| Formula | Space group | System | Theory | Result |
|---|---|---|---|---|
| Fe4Ni3 | #2 | - | r²SCAN | volume per atom 11 Å³ per atom |
| L12 LaSn3(111) surface | #221 | - | r²SCAN | work function Φ 3.6 eV |
| Li2InGa2Ge2As | #156 | - | r2SCAN+rVV10 | total magnetic moment per atom 0.0 Bohr magnetons per atom |
| CdGa4ON4 | #186 | - | r²SCAN | total magnetic moment per atom 0.0 Bohr magnetons per atom |
| MnHfSi2Se6 | R3 | temperature: 300 | r2SCAN+rVV10 | proportion of heat-carrying phonon scattering due to four-phonon interactions in an r2SCAN BTE calculation at room temperature 5.0 %; MFP below which phonons contribute 50% of κ_lat at room temperature (r²SCAN, BTE) 57.3 nm |
| Ir3Ge2Te | P21/c | - | DFT-LDA | density 14.19 g/cm³; energy relative to the most stable decomposition products 106 meV atom⁻¹; DOS at the Fermi level 0.37 per eV per atom |
| MnFe8Rh3 | Pmmm | (013) surface | r²SCAN | specific surface energy 2.4 J/m2 |
| RaAg2GeS4 | #23 | - | r²SCAN | total magnetic moment per atom 0.0 Bohr magnetons per atom |
| K2SiN2 | #72 | - | r²SCAN | formation energy per atom -0.7 eV atom⁻¹ |
| TiSe | #166 | - | r²SCAN | shear modulus μ 83 GPa; E 199 GPa |
| Na2CuAsSe2S2 | #5 | - | r²SCAN | volume per atom 23 Å³ per atom |
| BaGeSi | I41md | spin-orbit: if heavy | isotropic Eliashberg theory in r2SCAN | superconducting critical temperature T_c from the isotropic Eliashberg equations 1.9 K |
| MgIn4P4Te | P3m1 | - | r2SCAN+rVV10 | formation energy per atom -0.4 eV atom⁻¹ |
| Na6LaSb3 | R-3m | - | Boltzmann equation in r2SCAN | off-diagonal share of the lattice thermal conductivity at room temperature from r2SCAN Boltzmann transport 50.00 %; lattice thermal conductivity anisotropy ratio κ_max/κ_min at room temperature (BTE, r2SCAN) 1.30; 300 K lattice thermal conductivity (LTC) in the lowest-κ direction from r2SCAN Boltzmann transport calculations 0.62 W m⁻¹ K⁻¹; ⟨Γ/ω⟩ (phonon BTE, r2SCAN, 300 K) 7.50 %; mean κ_lat at room temperature obtained by solving the phonon Boltzmann equation with r2SCAN force constants 0.75 W m⁻¹ K⁻¹ |
| NaInTe2 | #122 | - | r2SCAN+rVV10 | K_0 20 GPa |
| Cd5SeS4 | #160 | - | HSE06 with spin-orbit coupling where it matters, at 300 K | conduction-band DOS effective mass from HSE06 0.16 m_0 |
| Ca2Rh3In | #166 | - | r²SCAN | formation energy per atom -0.5 eV atom⁻¹ |
| Li10Au3Zn4GaAl2As10 | C222 | (051) surface | r²SCAN | ionization potential 4.2 eV |
| K3NbO4 | #13 | - | r2SCAN+rVV10 | volume per atom 16 Å³ per atom |
| HgSe7 | #152 | - | r2SCAN+rVV10 | volume per atom 27 Å³ per atom |
| MoGeSi | #129 | - | r²SCAN | volume per atom 15 Å³ per atom |
| α-quartz GeO2 | P3221 | carriers: electrons, per-atom: 0.05 | r²SCAN | superconducting critical temperature T_c with 0.05 added electrons per atom in r2SCAN 0.0 K; r2SCAN superconducting transition temperature from anisotropic theory with 0.05 added electrons per atom 0.0 K; λ (r2SCAN, electron doping of 0.05 e/atom) 0.26; ω_log (r2SCAN, electron doping of 0.05 e/atom) 36.2 meV |
| Mo3C2(013) surface | #70 | - | r²SCAN | work function Φ 4.3 eV |
| CdSbP | #91 | - | r²SCAN | density 5.44 g/cm³; energy relative to the most stable decomposition products 27 meV atom⁻¹; energy of cohesion 2.44 eV atom⁻¹ |